When an In atom (neighbours O at 2.02, 2.07, 2.14, 2.18 and 2.28 Å; nearest metal Zn at 3.03 Å; 2.74 Å from the defect) at an O vacancy holding one H (charge 0; as H on metal; the missing O was bonded to 2 In and 1 Ga; nearest metals Ga at 2.1 Å, Ga at 2.3 Å, In at 2.5 Å, In at 2.7 Å and In at 3.4 Å) in amorphous InGaZnO4 is calculated with LAK on r2SCAN geometries (remark: not checked against measurements; a learned potential made the glass; it may ionize in a larger cell; the isotropic part lacks core polarization; this form is never the stable one in HSE06), the a_iso(¹¹⁵In) is 191 MHz, the smallest-magnitude principal value of the ¹¹⁵In hyperfine tensor is 188 MHz, the principal hyperfine parameter A_ii of ¹¹⁵In (second largest in magnitude) is 188 MHz and the largest-magnitude principal value of the ¹¹⁵In hyperfine tensor is 198 MHz.
When the reaction O-H* + SiMe2(NMe2)2 → O-SiMe2(NMe2)* + HNMe2 (SiMe2(NMe2)2 = bis(dimethylamino)dimethylsilane) on methyl-terminated amorphous SiO2 with residual OH (2.8 Si-CH3 and 1.4 OH per nm²), a model of SiOCH (10 Pa gas pressure, 1.45 nm² cell) is calculated with transition-state theory on optB88-vdW//r2SCAN+rVV10 (remark: r2SCAN+rVV10 missed its lab check on sticking probabilities; one patch of a glass that a learned potential made; the slab may have a lower form), the log10(r_net / s⁻¹) per site at 150 °C, competing reactions neglected is 2.0, the log10(r_net / s⁻¹) per site at 250 °C, competing reactions neglected is 1.0, the log10(r_net / s⁻¹) per site at 350 °C, competing reactions neglected is 0.3 and the log10(r_net / s⁻¹) per site at 450 °C, competing reactions neglected is -0.1.
When one Au atom on free-standing pristine hexagonal bilayer SiO2 (where it lands, in a periodic sheet of 84 atoms) is calculated with HSE06+rVV10 on r2SCAN+rVV10 geometries, the E_HOMO − E_vac (atom side) is -5.95 eV and the LUMO level, with the atom-side vacuum level as zero is -4.18 eV.
When the reaction Ru(chd)(CO)3 → Ru(chd)(CO)2* + CO (neutral ligand's displacement; chd = 1,3-cyclohexadiene) on hydroxylated m-HfO2(-111) with 2.3 terminal and 2.3 bridging OH groups per nm² (1.31 nm² surface cell) is calculated with r2SCAN+rVV10, the transition-state interatomic distance of the Ru–O bond made in the reaction is 2.67 Å, the TS bond length of the Ru–C bond that is cleaved is 2.49 Å and the lower-bound estimate of the transition structure's imaginary frequency is 124 cm-1.
We ran r2SCAN+rVV10 on the reaction Si-H + HF → Si-F + H2 of one molecule with one Si-H bond in silicon-rich hydrogenated amorphous silicon nitride (SiN:H) with 13% H (modelled as Si52N56H16) (at one 1.47 Å bond picked for a low transition state, with the attacked Si bonded to 1 H and 3 N, and the leaving H to 1 Si) (remark: this method missed its lab check on reaction energies; the glass is a bond-switching model) and found that its Gibbs free energy of reaction at 25 °C with the byproduct released to the gas phase and each gas at 1 bar is -1.48 eV, its Gibbs free energy of reaction at 400 °C with the byproduct released to the gas phase and each gas at 1 bar is -1.40 eV and its Gibbs free energy of reaction at 900 °C with the byproduct released to the gas phase and each gas at 1 bar is -1.31 eV.
We ran harmonic transition-state theory on r2SCAN+rVV10//rev-vdW-DF2 on the surface reaction SiHCl3_ads → SiHCl2_ads + Cl_ads on single-crystal Ni(111) (remark: the same calculation in rev-vdW-DF2 missed its lab check on barriers; it probably has a faster way to split; the saddle is mainly another motion than the bond's breaking) and found that its log10 of the rate constant of the forward reaction in s⁻¹ at 200 °C is 9.5, its log10 of the rate constant of the forward reaction in s⁻¹ at 300 °C is 10.0, its log10 of the rate constant of the forward reaction in s⁻¹ at 400 °C is 10.4, its 300 °C reverse rate constant per site at unit coverages, log10(k/s⁻¹) is -6.1 and its log10 of the reactive sticking probability at 300 °C is -1.4.
We ran LAK on r2SCAN geometries on 3C-SiC:Bi (F-43m, [Bi] = 1.8×10²¹ cm⁻³, 3.7% of Si sites) (neutral dopants in a periodic supercell, undoped r2SCAN lattice parameters, without SOC) (remark: not checked against measurements) and found that its computed intrinsic band gap of the host material is 2.132 eV.
We ran B3LYP-D4/C-PCM with no outer waters on aqueous [Ni(OH)2(H2O)4]⁺ (octahedral, doublet) and found that its length of the O–H bond to the most positive H atom is 0.973 Å, its ZPE correction is 333.5 kJ/mol and its number of atoms coordinated to Ni is 6.
When CH3CCC(CH3)O/Mo(110) is calculated with detailed balance with unit sticking on RPBE//rev-vdW-DF2 (remark: the same calculation in rev-vdW-DF2 missed its lab check on binding energies), the base-10 logarithm of the desorption rate constant in s⁻¹ at 200 °C is -14.8, the base-10 logarithm of the desorption rate constant in s⁻¹ at 300 °C is -8.7 and the base-10 logarithm of the desorption rate constant in s⁻¹ at 400 °C is -4.5.
When gaseous OsOF (name: fluorooxoosmium) is calculated with PBE0-D3(BJ)//ωB97X-D3(BJ) (remark: not checked against measurements; a ground state's spin is unsure), the first adiabatic ionization energy is 9.53 eV.
We ran r2SCAN+rVV10 on SiCl4 on H-terminated diamond(100)-(2×1), one H per dimer atom (molecular adsorbate, areal density 0.99 nm⁻²) and found that its net charge of the adsorbed species by Bader partitioning is -0.01 e and its vacuum-level change caused by the adsorbate is -0.01 eV.
We ran r²SCAN on vacancy-mediated tungsten diffusion in cubic Al3Sc (space group Pm-3m) (on the Al sublattice, in a pair with one Al vacancy) (remark: not checked against measurements; activation energies built on it missed their lab check) and found that its E_m (3D) is 2.33 eV and its peak energy of the highest impurity–vacancy exchange step, measured from the most strongly bound impurity–vacancy pair is 2.33 eV.
We ran RPBE//rev-vdW-DF2 on θ-CuAl2 (remark: not checked against measurements) and found that its Gibbs free energy of formation at 200 °C (harmonic approximation) is -0.153 eV/atom, its Gibbs free energy of formation at 300 °C (harmonic approximation) is -0.153 eV/atom and its Gibbs free energy of formation at 400 °C (harmonic approximation) is -0.153 eV/atom.
When the etch step (*C)2SiH2 + H(g) → (*C)SiH2• + *CH (H• breaking the Si-C back bond, from the C side; once the site has reacted with 1 H2) on 4H-SiC(0001), with one H on each top Si atom (0.98 nm² cell) is calculated with r2SCAN+rVV10 (remark: not checked against measurements; on the hexagonally stacked one of this polytype's two terraces; other bonds change too), the reaction energy from separated reactants to product is -0.27 eV.
When the gas-phase reaction PMe2(vinyl) → PMe2 + vinyl is calculated with a collision-limit estimate on ωB97M-V//PBE0-D3(BJ) (remark: not checked against measurements), the common logarithm of an upper bound on the high-pressure-limit rate constant in s⁻¹ at 200 °C is -19.3, the common logarithm of an upper bound on the high-pressure-limit rate constant in s⁻¹ at 300 °C is -12.6 and the common logarithm of an upper bound on the high-pressure-limit rate constant in s⁻¹ at 400 °C is -7.9.
We ran ωB97M-V/C-PCM//B3LYP-D4 on the aqueous exchange reaction with reactants CH3COOH + Sn(OH)2(CH3)(OSn(OH)2(CH3)) and products Sn(OH)2(CH3)(OC(O)(CH3)) + Sn(OH)3(CH3) (non-ionized species at 1 mol·L⁻¹ in pure water, solvent not modeled explicitly) (remark: checked against only a few measurements) and found that its Gibbs free energy of reaction at 25 °C is -13.6 kJ/mol.
We ran GGA-PBEsol on the band of the Ta-O stretch of OH bonded to Ta (mixed with the bend of OH bonded to Ta; the lower in wavenumber of 2 such; one mode per cell) on a-Ta2O5 terminated by OH at an areal density of 4.7 nm⁻² (cell area 1.3 nm²) (remark: not checked against measurements; one small patch, and a learned potential made the glass; less sure, as it couples to atoms that were held) and found that its IR band intensity per simulation cell (electric field along the surface normal) is 22 km/mol.
We ran RPBE on Co at the Σ5 (001) twist grain boundary in fcc Rh (one solute atom per 0.72 nm²) (remark: the same calculation in r2SCAN missed its lab check) and found that its impurity segregation energy from substitutional solution in bulk rhodium, energetically most favourable site (negative if bound) is -0.11 eV.
When the band of the Al-O stretch of OH bonded to Al (the highest in wavenumber of 3 such; one mode per cell) on a-Al2O3 terminated by OH at an areal density of 7.2 nm⁻² (cell area 1.1 nm²) is calculated with GGA-PBEsol (remark: not checked against measurements; one small patch, and a learned potential made the glass), the IR band intensity per simulation cell (electric field along the surface normal) is 40 km/mol.
We ran RPBE//rev-vdW-DF2 on the reaction CoCl2* + SiH3* → CoCl* + SiH3Cl* on the Co/Si-terminated CoSi(100) surface (remark: this method puts whole depositions too far uphill) and found that its reaction energy at infinite separation of the adsorbed species is 0.33 eV.
When the reaction MoCp2H2 → MoH(C5H5)2* + H* (opening one of the surface's Si-Si bonds; MoCp2H2 = bis(cyclopentadienyl)dihydridomolybdenum) on Si(100)-(2×1), with one H on each dimer atom (1.18 nm² cell) is calculated with HSE06-D3(BJ)//r2SCAN+rVV10 (remark: not checked against measurements), the reaction energy from the separated reactants to the adsorbed products is -0.71 eV.
When interstitial O in zinc-blende CdS (space group F-43m) is calculated with r²SCAN, the d_min(O–S), q = +1 is 1.58 Å.
When the gas-phase dissociative ionization e⁻ + GeF(OH) → Ge(OH)⁺ + F + 2 e⁻ is calculated with r2SCAN-D4//ωB97X-D3(BJ) (remark: not checked against measurements), the minimum energy thermochemically required for the reaction at 0 K is 12.63 eV.
When the first transition state in the aqueous cleavage of the Si-O bond of Si(CH3)(OH)2-OSi(OH)3 (a cluster model of a low-k organosilicate) by OH⁻ (3 further explicit waters, etchant at 1 mol/L, associative path; at this point: Si-O forms and H transfer) is calculated with ωB97M-V/SMD//B3LYP-D4, the Wiberg index of the scissile Si–O bond to the leaving group is 0.69, the central Si atomic charge (IAO) is 1.77 e, the IAO partial charge of the leaving oxygen atom is -1.03 e and the Si-O WBO (bond being formed) is 0.36.
We ran ωB97X-D3(BJ) on gaseous GeH2 (name: germylene) and found that its distance from central Ge to ligand H is 1.587 Å and its angle between two Ge–H bonds is 92 degrees.
We ran RPBE//rev-vdW-DF2 on cubic Nb2F5 (space group Im-3m) (remark: not checked against measurements; has imaginary modes; open d shells are described poorly without a U) and found that its heat of formation is -2.64 eV/atom.
When missing oxygen atom in amorphous In-Ga-Zn oxide with In, Ga and Zn in the atomic ratio 4:2:3 (mean for 3 oxygen sites, each surrounded by 2 In, 1 Ga and 1 Zn) is calculated with HSE06 (remark: a learned potential made the glass; not checked against measurements), the lowest single-hop barrier, charge +2, vacancy moving is 0.50 eV.
When an O atom (bonded to Mo, and to Si and Ti of the surface) of intact adsorbed MoO2Cl2 on TiSi2(001) (Strukturbericht C54, clean surface) (surface concentration Γ = 0.64 nm⁻²) is calculated with PBEsol ΔSCF on r2SCAN+rVV10 geometries (remark: its lab check passed, but had no case like this; the thin slab distorts; the surface is metastable, as it has a lower form; partly dissociated, with a bond stretched by over 18%; at best metastable, as a reacted form is lower), the O 1s binding energy (referenced to the Fermi level, calibrated to one measured line) is 530.24 eV.
When interstitial C in β-Si3N4 (space group P63/m) (charge -1, spin 1/2, about Cs symmetry, nucleus: Si with 3 N at 1.72 to 1.74 Å and 1 C at 1.85 Å, 2.52 Å from the atom with the most spin, mean of 2 alike) is calculated with r2SCAN on HSE06 geometries, the spin density integrated over the atom's Voronoi cell is 0.031 electrons.
When an In atom (bonded to 5 O and 1 H; to 5 O without the defect; 2.06 Å from the defect) at an O vacancy holding one H (charge -1; as H on metal; the missing O was bonded to 1 In, 1 Ga and 2 Zn; nearest metals Zn at 2.0 Å, Ga at 2.0 Å, In at 2.1 Å, Zn at 2.3 Å and Zn at 3.4 Å) in a-InGaZnO (In:Ga:Zn = 1:1:2) is calculated with HSE06 on r2SCAN geometries (remark: such values missed their lab check, which had only other elements; a learned potential made the glass; it may ionize in a larger cell; metals trap two of the electrons, and in HSE06 such forms are almost never as stable as charge +1), the ¹¹⁵In NMR quadrupolar coupling parameter C_Q is -223 MHz.
When the gas-phase oxidative addition Rh(acac)(cod) + HCl → RhH(acac)(cod)Cl (acac: acetylacetonate, cod: 1,5-cyclooctadiene) is calculated with transition-state theory with Eckart tunneling on r2SCAN-D4//ωB97X-D3(BJ) (remark: the same calculation in ωB97M-V missed its lab check on rates; may be far slower at low pressure), the log10 of the bimolecular rate constant in cm³/(molecule·s) at 100 °C (high-pressure limit) is -17.7, the log10 of the bimolecular rate constant in cm³/(molecule·s) at 200 °C (high-pressure limit) is -16.8, the log10 of the bimolecular rate constant in cm³/(molecule·s) at 300 °C (high-pressure limit) is -16.1 and the log10 of the bimolecular rate constant in cm³/(molecule·s) at 400 °C (high-pressure limit) is -15.7.
We ran optB88-vdW//r2SCAN+rVV10 on the reaction OH* + aniline → NHPh* + H2O on NH2/OH/NH-terminated amorphous Si2N2O (1.7, 3.4 and 3.4 groups/nm², respectively) (1.18 nm² supercell) (remark: not checked against measurements; its edge-sharing tetrahedra may be unusually reactive; one patch of a glass that a learned potential made; the slab has a lower form) and found that its reaction energy from the separated reactants to the adsorbed products is -0.46 eV, its ΔE, separated reactants → separated products is 0.03 eV and its desorption energy E_des of the gas-phase product is 0.49 eV.